DFT results

Q: What does optB88-vdW give for ZrPdGa in P63/mmc?
A: The ΔEf is -0.7 eV per atom.

Q: What does GGA-PBEsol give for BaNi3O4 in Cmmm (remark: not the ground state)?
A: The ΔEf is -1.3 eV per atom.

Task: estimate the LDA result for Li3AuF6 in R3 (remark: doubtful: it includes the strain energy of another functional's geometry).
Answer: ΔEf -2.2 eV per atom

Task: estimate the r²SCAN result for tetragonal Sc₂Rh₄SnGe in #129.
Answer: ΔEf -0.9 eV per atom

Task: estimate the MS-B86bl result for Fe2SnSi in P4/mmm.
Answer: ΔEf 0.0 eV per atom

Q: What does PET-OMAD-S (machine-learned potential) give for MoGe2 in P6222?
A: The ΔEf is -0.2 eV per atom.

Q: What does GGA-PBEsol give for tetragonal Pt₃AuZn₄ in #123?
A: The ΔEf is -0.5 eV per atom.

Task: estimate the HSE result for Ag3CuS2 in I41/a (remark: doubtful: it includes the strain energy of another functional's geometry).
Answer: ΔEf -0.2 eV per atom